GaRbSbH (P3m1) | HSEsol | calculated lowest direct bandgap: 1.279 eV
Ti2Si2TeSe (P4mm), on the lattice of Zr2Si2TeSe | DFT (r2SCAN) (remark: doubtful: a control may not isolate what it is meant to, or may not be quite as described) | density of states within about 0.2 eV of the Fermi energy: 0.282 states/eV per atom
InAlK2Te4 (I-42m) | DFT (PBEsol) | formation enthalpy: -0.71 eV atom⁻¹
Mo4S3Se3Te2 (P3m1) | r2SCAN+rVV10 | formation enthalpy: -0.50 eV atom⁻¹
InGa3Al2N6 (Pmm2) | DFT (PBEsol) | calculated lowest direct bandgap: 1.434 eV
W4NiGaC2 (P-6m2) | MS1 | formation enthalpy: 0.24 eV atom⁻¹
Sn2Bi2STe4 (P-3m1) | DFT-LDA | lowest q = 0 optical phonon frequency ν_opt (minus sign if imaginary): 27.30 cm⁻¹
Y2NS (P6_3/mmc) | hybrid DFT (HSE06) (remark: doubtful: it includes the strain energy of another functional's geometry) | formation enthalpy: -1.99 eV atom⁻¹
Mg2Zn2SeTe3 (R3m) | AM05 | calculated lowest direct bandgap: 1.702 eV
Pb6S3SeTe2 (C2/m), +3.6% shear strain between [010] and [100] | PET-OMat-S (machine-learned potential) | strain energy: 4.901 meV atom⁻¹ | shear stress τ: 1.466 GPa
AlCr6Ge (Pm-3), on the lattice of Mo6AlGe | DFT (r2SCAN) | average nearest-neighbour interatomic distance: 2.211 angstrom | mean bond length between the Cr site and its 14 nearest neighbours: 2.882 angstrom
Hg2BeTe3 (Cmc2_1) | hybrid DFT (HSE06) | calculated Eg: 1.19 eV